Calculated properties

| Formula | Space group | Method | Remark | BaCaTi2O6–BaCaHf2O6 mixing energy (I-42m endmembers as reference) [meV/atom] |
|---|---|---|---|---|
| BaCaHfTiO6 | I-4 | PBEsol+U | doubtful: it includes the strain energy of another functional's geometry | 2.651 |